Relaxed structures from a DFT study of a vacancy of Ga next to interstitial H in Ga2O3 (C2/m)

They can include metastable forms and reference structures, such as a clean host or a free molecule. Learned potentials proposed many of the starting structures, and made any amorphous part.

A periodic cell (Ga67HO102, charge -2), relaxed in HSE06:
170
Lattice="-3.3507 -4.5598 -11.2842 -1.3888 -12.1593 5.641 -10.8679 6.0797 -5.6454" pbc="T T T"
Ga -13.56 -1.502 -15.279
Ga -13.552 1.507 -15.269
O -13.065 -4.548 -13.508
O -13.085 -1.513 -13.504
O -13.092 1.509 -13.493
Ga -10.157 -3.145 -12.922
Ga -10.157 0.007 -12.936
O -9.214 -1.552 -12.656
O -9.159 -4.638 -12.573
Ga -13.321 -6.082 -12.373
Ga -13.411 -3.033 -12.35
Ga -13.407 -0.003 -12.328
O -11.538 -3.047 -11.658
O -11.49 -6.077 -11.568
O -5.389 -4.549 -11.635
O -11.509 -0.012 -11.648
Ga -9.481 -6.072 -11.293
O -7.48 -6.075 -11.079
O -13.617 -7.599 -10.943
O -13.616 -4.556 -10.948
O -7.444 -3.042 -10.911
O -13.572 -1.52 -10.926
Ga -11.666 1.52 -10.251
Ga -11.679 -10.602 -10.222
Ga -11.797 -7.581 -10.23
Ga -5.677 -6.079 -10.231
Ga -11.792 -4.573 -10.237
Ga -5.58 -3.045 -10.241
Ga -11.663 -1.549 -10.24
O -9.764 -10.533 -9.895
O -9.844 -7.455 -9.896
O -3.696 -6.077 -9.911
O -9.842 -4.7 -9.899
O -9.755 -1.622 -9.899
O -9.753 1.474 -9.913
Ga -8.784 -8.954 -9.612
Ga -8.781 -3.204 -9.616
Ga -8.796 -0.077 -9.631
O -12.013 -12.132 -9.069
O -12.061 -9.102 -9.071
O -5.903 -7.606 -9.081
O -5.92 -4.563 -9.074
O -12.064 -3.049 -9.08
O -5.873 -1.51 -9.084
O -11.995 -0.02 -9.09
O -11.987 3.035 -9.1
O -12 -6.075 -9.044
Ga -10.331 -6.085 -8.22
O -8.269 -9.112 -7.855
O -8.265 -3.055 -7.86
O -8.334 -0.017 -7.857
O -8.359 -12.151 -7.847
O -8.468 -6.083 -7.764
Ga -5.424 -10.66 -7.306
Ga -11.56 -9.024 -7.301
Ga -5.447 -7.606 -7.306
Ga -5.439 -4.564 -7.311
Ga -11.568 -3.147 -7.307
Ga -5.403 -1.503 -7.312
Ga -11.559 -0.046 -7.307
Ga -11.559 3.024 -7.322
O -10.479 -7.594 -7.061
O -10.482 -4.571 -7.066
O -4.419 -12.169 -7.031
O -10.588 -10.603 -7.019
O -4.455 -9.123 -7.025
O -4.46 -6.087 -7.01
O -4.456 -3.049 -7.021
O -10.582 -1.576 -7.028
O -10.579 1.493 -7.02
O -10.569 4.537 -6.989
Ga -8.694 -13.685 -6.681
Ga -8.676 -10.621 -6.713
Ga -2.535 -3.037 -6.691
Ga -8.664 -1.546 -6.724
Ga -8.668 1.507 -6.696
Ga -8.616 -7.614 -6.635
Ga -8.619 -4.55 -6.641
O -6.784 -13.676 -6.025
O -6.777 -10.651 -6.012
O -12.904 -9.136 -6.02
O -6.755 -7.606 -5.977
O -6.749 -4.558 -5.979
O -6.762 -1.505 -6.027
O -6.768 1.528 -6.015
O -12.997 -6.077 -5.88
O -8.841 -12.172 -5.283
O -8.81 -9.139 -5.255
O -2.698 -4.582 -5.278
O -8.799 -3.02 -5.269
O -2.73 -1.588 -5.307
O -8.822 0.008 -5.293
O -8.828 3.038 -5.261
O -8.781 -6.07 -5.174
Ga -6.954 -12.159 -4.615
Ga -6.934 -9.119 -4.575
Ga -13.076 -7.551 -4.636
Ga -6.914 -3.042 -4.61
Ga -6.92 0.037 -4.64
Ga -6.951 3.061 -4.564
Ga -6.942 -6.064 -4.523
O -5.058 -15.211 -4.274
O -5.046 -12.157 -4.288
O -5.03 -9.109 -4.277
O -11.154 -7.632 -4.271
O -5.026 -6.074 -4.263
O -11.155 -4.552 -4.274
O -5.027 -3.031 -4.258
O -11.142 -1.518 -4.288
O -5.026 0.029 -4.266
O -11.164 1.519 -4.28
Ga -4.082 -13.687 -3.997
Ga -4.067 -10.64 -3.985
Ga -10.178 -9.15 -3.978
Ga -4.036 -7.594 -3.972
Ga -10.205 -6.092 -4.003
Ga -4.038 -4.553 -3.987
Ga -10.167 -3.045 -3.993
Ga -4.037 -1.5 -4.017
Ga -10.166 0.006 -3.998
O -7.283 -1.493 -3.503
O -7.263 -10.643 -3.429
O -7.261 -7.602 -3.406
O -7.236 -4.51 -3.398
O -7.247 1.513 -3.426
H -6.827 -1.476 -2.652
O -3.48 -1.513 -2.291
O -3.612 -13.699 -2.236
O -3.617 -10.611 -2.22
O -9.72 -9.132 -2.199
O -3.619 -7.578 -2.191
O -9.744 -6.091 -2.211
O -3.577 -4.558 -2.215
O -9.707 -3.05 -2.22
O -3.604 1.541 -2.217
Ga -6.785 -10.634 -1.655
Ga -6.82 -7.549 -1.632
Ga -6.811 -4.419 -1.615
O -5.794 -12.151 -1.367
O -5.849 -9.085 -1.365
O -5.861 -6.007 -1.362
O -11.964 -4.562 -1.357
O -5.799 -2.939 -1.28
Ga -3.808 -12.161 -1.084
Ga -10.06 -4.569 -1.064
Ga -3.876 -3.008 -1.11
Ga -3.881 -0.016 -1.117
Ga -3.935 -9.111 -1.03
Ga -10.051 -7.599 -1.042
Ga -3.951 -6.054 -1.023
O -2.042 -9.105 -0.374
O -2.039 -6.083 -0.37
O -8.193 -4.545 -0.362
O -2.026 -3.055 -0.372
O -8.173 -7.577 -0.349
O -4.129 -10.555 0.365
O -4.104 -7.564 0.371
O -10.23 -6.083 0.374
O -4.089 -4.548 0.378
Ga -2.212 -10.695 1.015
Ga -2.196 -7.618 1.034
Ga -2.215 -4.566 1.04
O -6.435 -9.057 1.376
Ga -5.445 -10.585 1.649
Ga -5.451 -7.518 1.66
O -2.522 -9.132 2.191
O -2.518 -6.096 2.201
O -2.558 -12.163 2.271
Ga -2.073 -12.174 4.013
Ga -2.076 -9.122 3.965

A periodic cell (Ga67HO102, net moment 2 μB), relaxed in HSE06:
170
Lattice="-3.3507 -4.5598 -11.2842 -1.3888 -12.1593 5.641 -10.8679 6.0797 -5.6454" pbc="T T T"
Ga -13.533 1.521 -15.332
O -13.072 -4.566 -13.492
O -13.076 -1.514 -13.507
O -13.107 1.521 -13.54
Ga -10.152 -3.052 -12.94
Ga -10.181 0.005 -12.949
O -9.154 -4.56 -12.651
O -9.202 -1.51 -12.659
Ga -13.408 0.006 -12.351
Ga -13.409 -6.084 -12.331
Ga -13.404 -3.039 -12.341
O -11.509 -6.075 -11.651
O -11.516 -3.04 -11.657
O -11.53 0.014 -11.662
O -5.481 -4.558 -11.554
O -13.545 -7.597 -10.923
O -7.482 -6.14 -10.917
O -13.568 -4.563 -10.928
O -7.486 -2.973 -10.916
O -13.566 -1.521 -10.93
Ga -5.57 -6.021 -10.29
Ga -5.574 -3.096 -10.29
Ga -11.654 -10.639 -10.219
Ga -11.669 -7.59 -10.231
Ga -11.68 -4.557 -10.247
Ga -11.691 -1.517 -10.243
Ga -11.686 1.518 -10.246
O -3.599 -6.092 -10.074
O -9.777 -7.605 -9.889
O -9.779 -4.555 -9.895
O -9.793 -1.503 -9.904
O -9.776 1.528 -9.916
Ga -8.772 -9.117 -9.619
Ga -8.789 -6.078 -9.619
Ga -8.798 -3.026 -9.622
Ga -8.788 0.006 -9.626
O -12.015 -12.16 -9.084
O -12.017 -9.117 -9.077
O -5.855 -7.571 -9.098
O -12.019 -6.074 -9.075
O -12.027 -3.038 -9.083
O -5.86 -1.547 -9.1
O -12.034 0.009 -9.085
O -12.023 3.05 -9.09
O -5.887 -4.56 -9.031
O -8.331 0.01 -7.85
O -8.326 -12.159 -7.843
O -8.327 -9.114 -7.841
O -8.349 -6.076 -7.836
O -8.347 -3.034 -7.842
Ga -5.489 -13.689 -7.305
Ga -5.43 -10.645 -7.301
Ga -11.557 -9.117 -7.307
Ga -5.437 -7.598 -7.317
Ga -11.562 -6.073 -7.304
Ga -5.435 -4.563 -7.278
Ga -11.561 -3.029 -7.312
Ga -5.443 -1.528 -7.321
Ga -11.563 0.016 -7.311
Ga -11.618 3.057 -7.313
O -4.458 -12.179 -7.021
O -10.577 -10.637 -7.016
O -4.449 -9.119 -7.016
O -10.588 -7.595 -6.978
O -4.443 -6.085 -7.01
O -10.59 -4.551 -6.977
O -4.446 -3.038 -7.017
O -10.581 -1.507 -7.015
O -10.588 1.546 -7.029
O -10.548 4.572 -7.01
Ga -8.687 -13.683 -6.677
Ga -8.662 -10.641 -6.688
Ga -8.667 -7.596 -6.682
Ga -8.67 -4.555 -6.686
Ga -2.544 -3.046 -6.707
Ga -8.668 -1.513 -6.691
Ga -8.673 1.527 -6.688
O -6.793 -13.663 -6.013
O -6.776 -10.633 -6.006
O -12.91 -9.121 -6.019
O -6.778 -7.594 -6.01
O -12.906 -6.084 -6.005
O -6.787 -4.563 -5.992
O -6.782 -1.523 -6.014
O -6.776 1.517 -6.009
O -8.834 -12.142 -5.276
O -8.833 -9.111 -5.276
O -8.843 -6.081 -5.264
O -2.702 -4.554 -5.291
O -8.834 -3.041 -5.271
O -2.703 -1.523 -5.295
O -8.829 0.002 -5.283
O -8.805 3.038 -5.281
Ga -6.942 -12.174 -4.597
Ga -6.936 -9.125 -4.601
Ga -13.078 -7.613 -4.627
Ga -6.944 -6.082 -4.595
Ga -6.944 -3.041 -4.591
Ga -6.936 -0.003 -4.6
Ga -6.925 3.028 -4.586
O -4.989 -15.185 -4.433
O -5.024 -12.154 -4.28
O -5.025 -9.118 -4.271
O -5.028 -6.08 -4.271
O -5.032 -3.046 -4.283
O -11.156 -1.525 -4.271
O -5.024 -0.002 -4.287
O -11.15 1.516 -4.284
O -11.184 -7.599 -4.191
O -11.181 -4.564 -4.188
Ga -4.039 -13.672 -3.996
Ga -4.038 -10.637 -3.982
Ga -10.168 -9.12 -3.98
Ga -4.038 -7.598 -3.984
Ga -10.173 -6.082 -3.958
Ga -4.04 -4.56 -3.981
Ga -10.169 -3.041 -3.976
Ga -4.044 -1.526 -3.989
Ga -10.169 -0.004 -3.984
Ga -10.165 3.035 -3.998
O -7.28 -10.644 -3.442
O -7.275 -7.605 -3.439
O -7.285 -4.565 -3.434
O -7.275 -1.518 -3.436
O -7.27 1.512 -3.433
O -3.593 -13.686 -2.222
O -3.577 -10.645 -2.208
O -9.713 -9.108 -2.204
O -3.581 -7.603 -2.207
O -9.684 -6.081 -2.195
O -3.586 -4.559 -2.206
O -9.715 -3.052 -2.2
O -3.597 -1.541 -2.22
O -3.598 1.542 -2.215
Ga -6.827 -10.646 -1.667
Ga -6.799 -7.606 -1.67
Ga -6.808 -4.567 -1.668
Ga -6.803 -1.509 -1.658
O -5.841 -12.167 -1.385
O -5.828 -9.131 -1.381
O -5.823 -6.085 -1.373
O -11.94 -4.568 -1.365
O -5.844 -3.046 -1.375
Ga -3.935 -12.164 -1.056
Ga -3.922 -9.122 -1.051
Ga -3.843 -0.001 -1.071
Ga -9.978 -7.593 -1.025
Ga -3.913 -6.078 -1.046
Ga -9.982 -4.568 -1.024
Ga -3.942 -3.034 -1.037
O -2.031 -9.121 -0.362
O -8.129 -7.604 -0.36
O -2.033 -6.08 -0.363
O -8.134 -4.562 -0.353
O -2.051 -3.051 -0.372
O -4.089 -10.638 0.351
O -4.081 -7.606 0.365
O -10.177 -6.08 0.351
O -4.087 -4.571 0.367
Ga -2.205 -10.621 1.023
Ga -2.198 -7.587 1.047
Ga -2.198 -4.541 1.047
O -6.41 -9.119 1.362
O -6.404 -6.081 1.379
Ga -5.427 -10.642 1.657
Ga -5.419 -7.604 1.666
O -2.606 -12.158 2.145
O -2.537 -9.124 2.202
O -2.535 -6.072 2.206
H -2.342 -12.158 3.075

A periodic cell (Ga67HO102, charge +1, net moment 1 μB), relaxed in HSE06:
170
Lattice="-3.3507 -4.5598 -11.2842 -1.3888 -12.1593 5.641 -10.8679 6.0797 -5.6454" pbc="T T T"
Ga -13.54 -1.495 -15.271
Ga -13.542 1.504 -15.281
O -13.056 -4.556 -13.481
O -13.07 -1.509 -13.495
O -13.054 1.522 -13.506
Ga -10.177 -3.048 -12.939
Ga -10.18 -0.011 -12.946
O -9.199 -4.565 -12.653
O -9.197 -1.527 -12.648
Ga -13.455 -6.053 -12.343
Ga -13.408 -3.024 -12.336
Ga -13.403 0.006 -12.333
O -5.355 -4.511 -11.664
O -11.528 -6.119 -11.607
O -11.529 -3.052 -11.647
O -11.516 -0.011 -11.645
O -7.379 -6.056 -11.07
O -13.672 -7.596 -10.93
O -13.576 -4.582 -10.916
O -7.437 -3.031 -10.92
O -13.563 -1.529 -10.921
Ga -11.628 -10.61 -10.256
Ga -11.904 -7.576 -10.278
Ga -5.654 -6.078 -10.251
Ga -5.565 -3.062 -10.258
H -9.235 -5.291 -10.245
Ga -11.693 -4.57 -10.248
Ga -11.667 -1.535 -10.239
Ga -11.682 1.508 -10.236
O -3.684 -6.076 -9.917
O -9.774 -4.545 -9.938
O -9.756 -1.559 -9.881
O -9.771 1.504 -9.907
Ga -8.725 -3.07 -9.596
Ga -8.796 -0.022 -9.613
Ga -8.575 -9.129 -9.515
O -9.104 -7.206 -9.39
O -11.98 -12.117 -9.091
O -11.894 -9.055 -9.102
O -5.911 -7.615 -9.081
O -11.968 -6.114 -9.081
O -5.937 -4.562 -9.076
O -12.003 -3.067 -9.082
O -5.9 -1.537 -9.072
O -12.013 -0.016 -9.078
O -11.99 3.036 -9.09
O -8.633 -6.61 -8.34
O -8.328 -12.201 -7.848
O -8.342 -3.05 -7.802
O -8.31 0.013 -7.844
O -8.273 -9.227 -7.745
Ga -5.46 -13.677 -7.308
Ga -5.471 -10.628 -7.306
Ga -11.561 -9.141 -7.292
Ga -5.421 -7.601 -7.323
Ga -11.533 -6.106 -7.3
Ga -5.435 -4.559 -7.325
Ga -11.561 -3.042 -7.309
Ga -5.446 -1.527 -7.298
Ga -11.556 -0.001 -7.303
Ga -11.544 3.041 -7.308
O -10.539 -4.575 -7.056
O -4.478 -12.148 -7.029
O -10.577 -10.655 -7.005
O -4.454 -9.125 -7.006
O -10.563 -7.634 -6.986
O -4.449 -6.076 -7.009
O -4.452 -3.045 -7.009
O -10.569 -1.526 -7.001
O -10.555 1.514 -7.019
O -10.556 4.569 -7.033
Ga -8.673 -13.727 -6.692
Ga -2.534 -3.044 -6.697
Ga -8.66 -1.47 -6.686
Ga -8.655 1.537 -6.675
Ga -8.673 -10.736 -6.648
Ga -8.688 -7.756 -6.579
Ga -8.734 -4.404 -6.508
O -6.805 -7.567 -6.05
O -6.833 -4.61 -6.069
O -6.784 -13.676 -6.004
O -6.779 -10.654 -5.971
O -12.905 -9.127 -6.018
O -12.887 -6.081 -6.026
O -6.786 -1.532 -5.99
O -6.779 1.531 -5.992
O -8.854 -6.074 -5.395
O -8.84 -12.176 -5.268
O -2.696 -4.559 -5.277
O -2.689 -1.521 -5.31
O -8.819 0.005 -5.269
O -8.823 3.069 -5.268
O -8.832 -9.15 -5.218
O -8.84 -2.999 -5.208
Ga -6.958 -12.175 -4.58
Ga -6.937 -9.153 -4.559
Ga -13.067 -7.603 -4.603
Ga -6.912 -6.081 -4.637
Ga -6.933 -3.002 -4.552
Ga -6.94 0.02 -4.572
Ga -6.939 3.058 -4.587
O -5.056 -15.218 -4.266
O -5.057 -12.147 -4.263
O -5.035 -9.11 -4.274
O -11.142 -7.603 -4.283
O -5.021 -6.073 -4.284
O -11.136 -4.556 -4.308
O -5.041 -3.044 -4.291
O -11.17 -1.497 -4.259
O -5.036 0.013 -4.298
O -11.142 1.523 -4.263
Ga -4.131 -13.684 -3.96
Ga -4.058 -10.636 -3.979
Ga -4.035 -7.594 -3.981
Ga -10.168 -6.083 -4
Ga -4.035 -4.551 -3.973
Ga -4.047 -1.512 -4.034
Ga -10.161 0.011 -3.973
Ga -10.194 -9.136 -3.939
Ga -10.217 -3.018 -3.932
O -7.288 -7.586 -3.47
O -7.278 -4.563 -3.461
O -7.293 -10.653 -3.413
O -7.274 -1.507 -3.403
O -7.286 1.54 -3.43
O -3.552 -1.532 -2.296
O -3.574 -13.685 -2.222
O -3.583 -10.639 -2.212
O -9.696 -9.107 -2.185
O -3.589 -7.593 -2.206
O -9.688 -6.068 -2.228
O -3.616 -4.538 -2.195
O -9.72 -3.026 -2.179
O -3.598 1.493 -2.211
Ga -6.828 -7.599 -1.687
Ga -6.827 -4.56 -1.672
Ga -6.823 -10.648 -1.643
Ga -6.819 -1.529 -1.624
O -5.835 -12.172 -1.376
O -5.841 -9.118 -1.39
O -5.85 -6.08 -1.381
O -11.965 -4.55 -1.409
O -5.872 -3.053 -1.265
Ga -3.918 -12.161 -1.057
Ga -3.931 -6.064 -1.052
Ga -10.082 -4.572 -1.065
Ga -3.905 -0.06 -1.063
Ga -3.928 -9.115 -1.05
Ga -10.045 -7.584 -1.037
Ga -3.914 -2.977 -1.035
O -2.03 -9.126 -0.371
O -8.15 -7.562 -0.366
O -2.033 -6.086 -0.367
O -1.999 -3.084 -0.374
O -8.167 -4.507 -0.347
O -4.089 -10.639 0.353
O -4.093 -7.596 0.357
O -10.206 -6.049 0.363
O -4.069 -4.559 0.359
Ga -2.202 -10.637 1.033
Ga -2.215 -7.585 1.045
Ga -2.165 -4.547 1.012
O -6.415 -9.101 1.361
O -6.353 -5.989 1.39
Ga -5.432 -10.631 1.656
Ga -5.434 -7.577 1.659
O -2.516 -12.157 2.183
O -2.53 -9.118 2.191
O -2.569 -6.059 2.199
Ga -2.083 -12.157 3.966

A periodic cell (Ga67HO102, charge +2, net moment 2 μB), relaxed in HSE06:
170
Lattice="-3.3507 -4.5598 -11.2842 -1.3888 -12.1593 5.641 -10.8679 6.0797 -5.6454" pbc="T T T"
Ga -13.506 1.519 -15.273
O -13.073 -4.552 -13.485
O -13.059 -1.514 -13.489
O -13.04 1.526 -13.5
Ga -10.196 -3.029 -12.928
Ga -10.184 -0.001 -12.946
O -9.199 -1.52 -12.646
O -9.231 -4.548 -12.488
Ga -13.473 -6.056 -12.355
Ga -13.428 -3.024 -12.338
Ga -13.401 0.005 -12.335
O -5.384 -4.566 -11.667
O -11.559 -6.118 -11.619
O -11.546 -3.052 -11.644
O -11.518 -0.01 -11.643
O -7.378 -6.058 -11.044
O -13.683 -7.598 -10.929
O -13.602 -4.581 -10.921
O -7.438 -3.05 -10.926
O -13.572 -1.528 -10.925
H -8.154 -6.068 -10.467
Ga -11.625 -10.607 -10.258
Ga -11.913 -7.574 -10.283
Ga -11.739 -4.562 -10.266
Ga -5.526 -6.079 -10.241
Ga -5.568 -3.058 -10.246
Ga -11.677 -1.529 -10.238
Ga -11.685 1.511 -10.234
O -9.756 -4.581 -10.044
O -3.627 -6.076 -9.917
O -9.761 -1.554 -9.89
O -9.778 1.509 -9.901
Ga -8.737 -3.062 -9.607
Ga -8.803 -0.016 -9.609
Ga -8.568 -9.15 -9.512
O -9.06 -7.21 -9.403
O -11.982 -12.115 -9.092
O -11.895 -9.051 -9.104
O -5.903 -7.594 -9.095
O -11.942 -6.103 -9.093
O -5.928 -4.583 -9.088
O -12.01 -3.066 -9.086
O -5.912 -1.544 -9.066
O -12.017 -0.013 -9.078
O -12.01 3.04 -9.083
O -8.629 -6.598 -8.343
O -8.325 -12.189 -7.849
O -8.349 -3.062 -7.818
O -8.316 0.011 -7.84
O -8.27 -9.218 -7.743
Ga -5.471 -13.68 -7.309
Ga -5.488 -10.627 -7.306
Ga -11.566 -9.136 -7.293
Ga -5.431 -7.596 -7.322
Ga -11.541 -6.104 -7.301
Ga -5.438 -4.56 -7.325
Ga -11.566 -3.042 -7.313
Ga -5.45 -1.528 -7.291
Ga -11.557 -0.001 -7.304
Ga -11.537 3.044 -7.311
O -10.52 -4.576 -7.119
O -4.495 -12.148 -7.031
O -10.579 -10.648 -7.004
O -4.47 -9.122 -7.015
O -10.564 -7.628 -6.994
O -4.447 -6.075 -7.023
O -4.456 -3.048 -7.009
O -10.572 -1.528 -7.003
O -10.562 1.518 -7.009
O -10.554 4.569 -7.023
Ga -8.678 -13.701 -6.691
Ga -2.536 -3.043 -6.694
Ga -8.665 -1.471 -6.684
Ga -8.654 1.536 -6.672
Ga -8.678 -10.726 -6.644
Ga -8.698 -7.752 -6.569
Ga -8.732 -4.4 -6.499
O -6.816 -7.557 -6.056
O -6.834 -4.604 -6.068
O -6.796 -13.694 -6.001
O -6.79 -10.655 -5.966
O -12.907 -9.121 -6.013
O -12.891 -6.08 -6.028
O -6.791 -1.536 -5.981
O -6.776 1.525 -5.983
O -8.861 -6.066 -5.393
O -8.847 -12.18 -5.267
O -2.696 -4.56 -5.286
O -2.695 -1.519 -5.299
O -8.822 0.004 -5.262
O -8.809 3.061 -5.267
O -8.838 -9.148 -5.216
O -8.842 -2.992 -5.207
Ga -6.97 -12.175 -4.573
Ga -6.947 -9.153 -4.553
Ga -13.068 -7.604 -4.605
Ga -6.918 -6.078 -4.635
Ga -6.943 0.022 -4.571
Ga -6.933 3.061 -4.587
Ga -6.931 -2.993 -4.54
O -5.061 -15.23 -4.269
O -5.073 -12.155 -4.261
O -5.048 -9.112 -4.278
O -11.148 -7.602 -4.279
O -5.028 -6.08 -4.294
O -11.141 -4.556 -4.332
O -5.035 -3.042 -4.273
O -11.182 -1.494 -4.264
O -5.039 0.013 -4.26
O -11.149 1.533 -4.271
Ga -4.142 -13.688 -3.961
Ga -4.081 -10.641 -3.981
Ga -4.043 -7.601 -3.987
Ga -10.174 -6.081 -3.999
Ga -4.04 -4.564 -4
Ga -4.045 -1.51 -4.021
Ga -10.174 0.012 -3.977
Ga -10.155 3.049 -3.98
Ga -10.198 -9.133 -3.935
Ga -10.231 -3.016 -3.94
O -7.294 -7.582 -3.47
O -7.27 -4.553 -3.455
O -7.303 -10.655 -3.409
O -7.247 -1.495 -3.378
O -7.273 1.535 -3.418
O -3.581 -13.687 -2.222
O -3.587 -10.648 -2.219
O -9.698 -9.108 -2.182
O -3.587 -7.603 -2.214
O -9.695 -6.063 -2.23
O -3.603 -4.567 -2.221
O -9.74 -3.029 -2.186
O -3.618 -1.518 -2.247
O -3.609 1.516 -2.223
Ga -6.825 -7.597 -1.689
Ga -6.824 -4.556 -1.665
Ga -6.827 -10.648 -1.641
Ga -6.826 -1.525 -1.594
O -5.843 -12.173 -1.362
O -5.842 -9.118 -1.393
O -5.844 -6.076 -1.384
O -11.98 -4.556 -1.403
O -5.859 -3.045 -1.232
Ga -3.924 -12.164 -1.06
Ga -3.928 -9.125 -1.061
Ga -3.929 -6.089 -1.058
Ga -10.088 -4.569 -1.067
Ga -3.903 -3.047 -1.099
Ga -3.906 0.009 -1.091
Ga -10.036 -7.581 -1.041
O -2.031 -9.129 -0.376
O -8.147 -7.557 -0.368
O -2.038 -6.072 -0.369
O -2.025 -3.032 -0.383
O -8.165 -4.497 -0.349
O -4.09 -10.64 0.345
O -4.068 -4.538 0.349
O -4.092 -7.595 0.352
O -10.195 -6.042 0.358
Ga -2.208 -10.638 1.031
Ga -2.221 -7.586 1.046
Ga -2.169 -4.549 1.017
O -6.416 -9.096 1.357
O -6.35 -5.992 1.385
Ga -5.435 -10.622 1.636
Ga -5.431 -7.578 1.657
O -2.533 -12.16 2.186
O -2.539 -9.121 2.189
O -2.586 -6.053 2.196
Ga -2.083 -12.165 3.964

A periodic cell (Ga67HO102, charge +1, net moment 1 μB), relaxed in HSE06:
170
Lattice="-3.3507 -4.5598 -11.2842 -1.3888 -12.1593 5.641 -10.8679 6.0797 -5.6454" pbc="T T T"
Ga -13.513 -1.507 -15.264
Ga -13.521 1.52 -15.275
O -13.059 -4.553 -13.494
O -13.069 -1.511 -13.492
O -13.05 1.526 -13.502
Ga -10.183 -3.033 -12.937
Ga -10.181 -0.003 -12.947
O -9.189 -1.516 -12.661
Ga -13.443 -6.046 -12.341
Ga -13.398 -3.035 -12.323
Ga -13.4 0.002 -12.334
O -5.388 -4.567 -11.66
O -11.533 -3.022 -11.663
O -11.547 -6.148 -11.628
O -11.517 0.002 -11.648
O -7.425 -6.023 -11.04
O -13.683 -7.615 -10.929
O -13.546 -4.579 -10.925
O -7.445 -3.04 -10.931
O -13.569 -1.515 -10.927
H -8.229 -5.888 -10.502
Ga -11.627 -10.608 -10.26
Ga -11.914 -7.569 -10.277
Ga -5.553 -6.069 -10.24
Ga -11.584 -4.57 -10.219
Ga -5.593 -3.051 -10.241
Ga -11.669 -1.539 -10.237
Ga -11.679 1.507 -10.237
O -9.769 -4.616 -10.003
O -3.642 -6.076 -9.917
O -9.767 -1.562 -9.888
O -9.77 1.497 -9.903
Ga -8.828 -3.165 -9.63
Ga -8.8 -0.042 -9.614
Ga -8.575 -9.15 -9.503
O -9.07 -7.23 -9.377
O -11.982 -12.114 -9.094
O -11.891 -9.057 -9.104
O -5.903 -7.592 -9.091
O -12.006 -6.125 -9.075
O -5.933 -4.579 -9.083
O -12.056 -3.049 -9.077
O -5.892 -1.53 -9.064
O -12.022 -0.009 -9.079
O -12.004 3.037 -9.086
O -8.61 -6.628 -8.326
O -8.318 -12.193 -7.843
O -8.351 -3.052 -7.823
O -8.317 0.016 -7.844
O -8.259 -9.233 -7.735
Ga -5.461 -13.675 -7.305
Ga -5.469 -10.628 -7.301
Ga -11.563 -9.137 -7.293
Ga -5.418 -7.6 -7.319
Ga -11.538 -6.105 -7.308
Ga -5.443 -4.56 -7.322
Ga -11.569 -3.038 -7.322
Ga -5.447 -1.525 -7.287
Ga -11.559 0.001 -7.308
Ga -11.554 3.048 -7.308
O -4.476 -12.147 -7.028
O -10.575 -10.649 -7.005
O -4.452 -9.123 -7.014
O -10.562 -7.632 -6.985
O -4.449 -6.072 -7.019
O -10.553 -4.572 -7.046
O -4.461 -3.049 -7.002
O -10.575 -1.522 -6.999
O -10.572 1.525 -7.008
O -10.564 4.57 -7.023
Ga -8.674 -13.709 -6.677
Ga -2.54 -3.046 -6.689
Ga -8.661 -1.48 -6.707
Ga -8.658 1.533 -6.674
Ga -8.671 -10.733 -6.636
Ga -8.691 -7.758 -6.569
Ga -8.739 -4.393 -6.526
O -6.838 -4.609 -6.068
O -6.782 -13.681 -5.995
O -6.774 -10.655 -5.963
O -12.906 -9.123 -6.014
O -6.802 -7.568 -6.05
O -12.891 -6.087 -6.023
O -6.791 -1.533 -5.985
O -6.777 1.531 -5.991
O -8.854 -6.072 -5.393
O -8.836 -12.177 -5.263
O -2.699 -4.555 -5.283
O -2.696 -1.523 -5.295
O -8.822 0.009 -5.272
O -8.818 3.068 -5.272
O -8.829 -9.151 -5.212
O -8.843 -3 -5.208
Ga -6.948 -12.169 -4.572
Ga -6.925 -9.154 -4.555
Ga -13.067 -7.603 -4.607
Ga -6.919 -6.078 -4.638
Ga -6.946 0.021 -4.562
Ga -6.936 3.06 -4.591
Ga -6.941 -2.994 -4.545
O -5.073 -15.227 -4.267
O -5.047 -12.141 -4.26
O -5.022 -9.119 -4.273
O -11.145 -7.608 -4.277
O -5.026 -6.079 -4.289
O -11.145 -4.559 -4.303
O -5.041 -3.041 -4.269
O -11.177 -1.493 -4.264
O -5.032 0.014 -4.291
O -11.15 1.534 -4.275
Ga -4.142 -13.689 -3.961
Ga -4.018 -10.639 -3.989
Ga -4.032 -7.598 -3.984
Ga -10.171 -6.084 -4.003
Ga -4.041 -4.56 -3.994
Ga -4.047 -1.509 -4.013
Ga -10.168 0.014 -3.981
Ga -10.195 -9.142 -3.937
Ga -10.226 -3.017 -3.939
O -7.282 -7.586 -3.469
O -7.273 -4.558 -3.456
O -7.292 -10.65 -3.409
O -7.269 -1.505 -3.39
O -7.289 1.548 -3.433
O -3.59 -13.694 -2.217
O -3.583 -10.645 -2.21
O -9.703 -9.108 -2.183
O -3.594 -7.595 -2.206
O -9.697 -6.067 -2.229
O -3.606 -4.56 -2.213
O -9.741 -3.031 -2.184
O -3.583 -1.525 -2.25
O -3.565 1.528 -2.232
Ga -6.822 -7.595 -1.686
Ga -6.831 -4.553 -1.666
Ga -6.82 -10.646 -1.641
Ga -6.817 -1.511 -1.6
O -5.836 -12.171 -1.368
O -5.838 -9.115 -1.387
O -5.847 -6.072 -1.38
O -11.984 -4.559 -1.398
O -5.827 0.013 -1.434
O -5.86 -3.045 -1.248
Ga -3.918 -12.164 -1.059
Ga -3.923 -9.122 -1.057
Ga -3.932 -6.082 -1.051
Ga -10.091 -4.568 -1.065
Ga -3.921 -3.033 -1.089
Ga -3.918 0.021 -1.101
Ga -10.045 -7.582 -1.041
O -2.033 -9.12 -0.369
O -8.149 -7.559 -0.369
O -2.039 -6.066 -0.367
O -2.044 -3.019 -0.375
O -8.167 -4.511 -0.348
O -4.086 -10.637 0.349
O -4.091 -7.589 0.36
O -10.203 -6.048 0.359
O -4.073 -4.538 0.357
Ga -2.205 -10.637 1.034
Ga -2.216 -7.586 1.047
Ga -2.173 -4.547 1.021
O -6.415 -9.097 1.356
O -6.35 -5.996 1.389
Ga -5.433 -10.623 1.641
Ga -5.429 -7.581 1.667
O -2.532 -12.161 2.187
O -2.53 -9.116 2.194
O -2.576 -6.053 2.201
Ga -2.095 -12.163 3.968
